Calculations on the band of the Mo-Cl stretch of Cl bonded to Mo (one mode per cell) at the reacting site after the step MoO2Cl2 → MoO2Cl* + Cl* on bare monoclinic HfO2(-111) (1.3 nm² cell) with DFT (PBEsol) (remark: the product may have lower forms) yield a mean length of the stretching bonds of 2.246 Å.

Calculations on the band of the C-H stretch of CH bonded to three Si (one mode per cell) at the reacting site after the step PH3(g) → PH2* + H* (at the two atoms of one dimer (bare Si and bare C)) on silicon (001) (clean, 2x1 reconstruction) (simulation cell of 2.4 nm²) with DFT (PBEsol) (remark: the product may have lower forms) yield a mean length of the stretching bonds of 1.109 Å.

Calculations on the band of the antisymmetric Si-N stretch of NH bonded to two Si (mixed with the bend of NH bonded to two Si; motion of the slab's own bonds; 9 modes per cell) on β-Si3N4(0001) with 6.0 Cl and 6.0 NH per nm² (simulation cell of 1.5 nm²) with r2SCAN+rVV10 yield a mean length of the stretching bonds of 1.692 Å, a Cartesian force constant between the bond's two atoms (along the bond) of 22.7 eV/Å² and a share of the named motion in the band of 61 %.

Calculations on the band of the antisymmetric C-H stretch of CH3 bonded to O (16 modes per cell) on α-cristobalite SiO2(101) with a surface OCH3 density of 4.9 nm⁻² (simulation cell of 1.6 nm²) with rev-vdW-DF2 yield a mean length of the stretching bonds of 1.102 Å.